1. (2×1)-reconstructed Ge(100) surface with each dimer atom capped by a single H, etch step (*Ge)2(*GeH)Ge• + Cl2(g) → (*Ge)2(*GeH)GeCl + Cl(g) (the dangling bond taking Cl from Cl2), cell area 1.28 nm²: RPBE//r2SCAN+rVV10 (remark: not checked against measurements; other bonds change too) energy required to desorb the volatile reaction product 1.37 eV
2. Ta(110) with 0.8 Cl per nm² on its terrace, etch step *TaCl + *Cl → TaCl2(g) (the Ta is an adatom, and takes Cl from the terrace), 1.23 nm² cell: rev-vdW-DF2//r2SCAN+rVV10 (remark: not checked against measurements; the open-shell product is less sure; the product is barely a minimum) reaction energy of the product desorption step 5.57 eV
3. CuCl(110), ligand transfer Cl* + HI → I* + HCl, which hands I to a top Cu atom (originally bonded to 3 Cl), 1.60 nm² supercell: RPBE//r2SCAN+rVV10 (remark: not checked against measurements; includes a rearrangement after desorption; the whole slab distorted, so it may not be the real surface) reaction energy of the product desorption step -0.60 eV
4. bare (111)-oriented bixbyite In$_{2}$O$_{3}$ surface, etch step *OH + *OH → *O + H2O(g) (H2O forming from OH and a neighbouring OH; once the site has reacted with 2 HF), cell area 1.78 nm²: HSE06-D3(BJ)//r2SCAN+rVV10 (remark: not checked against measurements; a better way to the gas may need less; the product is barely a minimum) energy required to desorb the volatile reaction product 1.19 eV
5. adsorbate-free β-Mo$_{2}$N(001), etch step *NH2 + *NH → *N + NH3(g) (NH3 forming from NH2 and a neighbouring NH; once the site has reacted with 3 HBr), 1.44 nm² supercell: rev-vdW-DF2//r2SCAN+rVV10 (remark: not checked against measurements; its electronic state is in doubt; other bonds change too; r2SCAN+rVV10's magnetism here may be an artefact; the surface is metastable, as it has a lower form) reaction energy of the product desorption step 1.05 eV
6. adsorbate-free GaP(110), etch step *PH2 + *PH → *P + PH3(g) (PH3 forming from PH2 and a neighbouring PH; once the site has reacted with 3 HF), cell area 1.25 nm²: r2SCAN+rVV10 (remark: not checked against measurements; a better way to the gas may need less; the product's form varies between like surfaces) energy required to desorb the volatile reaction product 1.41 eV
7. hydroxyl-covered (0001) face of hexagonal La$_{2}$O$_{3}$ with an areal density of 10.0 OH nm⁻², reaction O-H* + Zr(NMe2)4 → O-Zr(NMe2)3* + HNMe2 (first ligand exchange), 1.20 nm² supercell: ωB97M-V//r2SCAN+rVV10 (remark: not checked against measurements; includes a rearrangement after desorption) E$_{des}$ (product) -0.21 eV
8. α-cristobalite SiO$_{2}$(101) surface with a single-silanol density of 4.9 nm⁻², reaction O-Sb(OEt)2* + Se(SiMe3)2 → O-Sb(OEt)(Se(SiMe3))* + SiMe3(OEt) (ligand swap with a co-reactant; following O-H* + Sb(OEt)3 → O-Sb(OEt)2* + EtOH; the grafted Sb is bonded to one O of the surface), 1.63 nm² supercell: HSE06-D3(BJ)//r2SCAN+rVV10 (remark: not checked against measurements; includes a rearrangement after desorption) E$_{des}$ (product) -0.20 eV
9. Si(111), with one H on each top Si atom, etch step (*Si)3SiH + Br(g) → (*Si)3Si• + HBr(g) (Br• taking H), 1.15 nm² cell: HSE06-D3(BJ)//r2SCAN+rVV10 with a ωB97M-V cluster correction (remark: not checked against measurements; the product is barely a minimum) energy required to desorb the volatile reaction product 0.14 eV
10. adsorbate-free In$_{0.5}$Ga$_{0.5}$As(110), etch step *Ga + *AsH2 + HBr(g) → *Ga-Br + AsH3(g) (HBr turning AsH2 into AsH3, with its Br going to Ga; once the site has reacted with 2 HBr), cell area 1.46 nm²: r2SCAN+rVV10 (remark: not checked against measurements; a better way to the gas may need less; includes a rearrangement after desorption; the alloy is an ordered stand-in) energy required to desorb the volatile reaction product 0.10 eV
11. bare monoclinic WO3(001), etch step *W + *OH + HBr(g) → *W-Br + H2O(g) (HBr turning OH into H2O; once the site has reacted with 1 HBr), 1.08 nm² cell: HSE06-D3(BJ)//r2SCAN+rVV10 (remark: not checked against measurements; a better way to the gas may need less) reaction energy of the product desorption step 0.96 eV
12. Si$_{0.5}$Ge$_{0.5}$(100)-(2×1) with one Cl per dimer atom, etch step (*Si)GeCl3 + Cl(g) → *Si• + GeCl4(g) (Cl• breaking the last Ge-Si back bond, from the Ge side; once the site has reacted with 2 Cl2), four-coordinate germanium site, initial bond distances 2.17, 2.17 and 2.17 Å to chlorine and 2.52 Å to silicon, 1.22 nm² cell: r2SCAN+rVV10 (remark: not checked against measurements; includes the strain of a crowded layer; its electronic state is in doubt; one random arrangement of the alloy) reaction energy of the product desorption step 0.33 eV